DFT results

| crystal | method | result |
|---|---|---|
| O2 on 1 ML Pd/Ru(0001) (clean surface) | HSE06 (our DFT code) | Ea for O2 dissociation 1.3 eV; ΔE for dissociative adsorption of O2 -0.616 eV; work function before O2 adsorption 4.87 eV |
| O2 on pristine Au(111) | BEEF-vdW (Quantum ESPRESSO, free layers: 2, k points: 12, layers: 4) | Ea for O2 dissociation 1.6 eV; ΔE for dissociative adsorption of O2 0.232 eV; work function before O2 adsorption 5.46 eV |
| O2 on Cu(111) at an oxygen coverage of 1/2 ML | PET-MAD (a learned potential) | Ea for O2 dissociation 0.22 eV; ΔE for dissociative adsorption of O2 0.108 eV |
| O2 on a single ruthenium adlayer on the (0001) face of rhenium with 3/4 of a monolayer of chemisorbed oxygen | the mean of r²SCAN and BEEF-vdW | Ea for O2 dissociation 0.26 eV; ΔE for dissociative adsorption of O2 -3.39 eV; work function before O2 adsorption 6.37 eV |
| O2 on a Re monolayer on W(110) under -4.8% strain with 3/4 ML of preadsorbed O | PET-MAD (a learned potential) | Ea for O2 dissociation 0.00 eV; ΔE for dissociative adsorption of O2 -6.18 eV |
| O2 on Ta(110) at an oxygen coverage of 1/4 ML | the mean of r²SCAN and BEEF-vdW | Ea for O2 dissociation 0.00 eV; ΔE for dissociative adsorption of O2 -9.34 eV; work function before O2 adsorption 4.60 eV |
| O2 on a monolayer of Au on Nb(110) at +8% strain, bare | PET-MAD (a learned potential) | Ea for O2 dissociation 0.00 eV; ΔE for dissociative adsorption of O2 -4.51 eV |
| O2 on a monolayer of Os on Ni(111) at +7% strain, with oxygen at 3/4 ML | the mean of r²SCAN and BEEF-vdW | Ea for O2 dissociation 0.95 eV; ΔE for dissociative adsorption of O2 -2.16 eV |
| O2 on a single iridium adlayer on the (0001) face of rhenium with 3/4 of a monolayer of chemisorbed oxygen | PET-MAD (a learned potential) | Ea for O2 dissociation 0.00 eV; ΔE for dissociative adsorption of O2 -0.767 eV |
| O2 on Re(0001) at an oxygen coverage of 1/4 ML | PET-MAD (a learned potential) | Ea for O2 dissociation 0.00 eV; ΔE for dissociative adsorption of O2 -9.25 eV |
| O2 on a Re monolayer on Os(0001) under -4% strain with 3/4 ML of preadsorbed O | PET-MAD (a learned potential) | Ea for O2 dissociation 0.00 eV; ΔE for dissociative adsorption of O2 -6.82 eV |
| O2 on pristine W(110) | PET-MAD (a learned potential) | Ea for O2 dissociation 0.00 eV; ΔE for dissociative adsorption of O2 -9.49 eV |
| O2 on a monolayer of Au on Ta(110) at +8% strain, bare | PET-MAD (a learned potential, free layers: 2, layers: 4) | Ea for O2 dissociation 0.00 eV; ΔE for dissociative adsorption of O2 -7.86 eV |
| O2 on pristine Rh(111) | BEEF-vdW (Quantum ESPRESSO) | Ea for O2 dissociation 0.00 eV; ΔE for dissociative adsorption of O2 -3.32 eV; work function before O2 adsorption 5.26 eV |
| O2 on Ru(0001), with oxygen at 1/4 ML | BEEF-vdW (VASP) | Ea for O2 dissociation 0.00 eV; ΔE for dissociative adsorption of O2 -3.88 eV; work function before O2 adsorption 5.42 eV |
| O2 on pristine Ir(111) | PET-MAD (a learned potential) | Ea for O2 dissociation 0.00 eV; ΔE for dissociative adsorption of O2 -5.49 eV |